DFT results

Cu4Nd3Sn4 (#71) was studied in r2SCAN+rVV10, where its heat of formation equals -0.60 eV atom⁻¹.
ordered CdTe0.25Se0.25S0.5 (#121) was studied in perturbation theory (r2SCAN), where its electronic contribution to the dielectric constant as entered in AMSET equals 6.3.
ordered Cs0.5Rb0.5O3 (#140) was studied in r2SCAN+rVV10, where its volume per atom equals 19.1 Å3/atom.
Within r²SCAN, BNdPt3 (#99) is found to have a mass density of 14.99 g/cm^3, an E_hull (compound itself excluded from the hull) of -42 meV per atom and a density of states at the Fermi energy of 0.12 per eV per atom.
Ti4GeN2 (Cmcm) was studied in r²SCAN, where its G-modulus equals 115 GPa and its modulus of elasticity equals 289 GPa.
Within HSE06, of the electrons alone, at long wavelengths, AlO6Ta2 (#136) is found to have a birefringence of 0.794 and a refr. index of 2.416.
Within the bands' velocities (r2SCAN, with PBEsol's spin-orbit correction), KTlBi (C2/m) is found to have a plasma frequency (r2SCAN, with any SOC correction) of 2.00 eV.
Within Boltzmann equation in r2SCAN, CuIn2PS2 (#119) is found to have a r2SCAN BTE coherent share of κ_lat at room temperature of 1.19 %, a r2SCAN anisotropy ratio (max/min) of the lattice thermal conductivity κ_L at room temperature of 1.34, a κ_lat along the lowest-conductivity axis (T = 300 K, r²SCAN) of 6.51 W/m·K, a r2SCAN average phonon linewidth-to-frequency ratio at room temperature of 1.9 % and a mean κ_lat at room temperature obtained by solving the phonon Boltzmann equation with r2SCAN force constants of 7.99 W/m·K.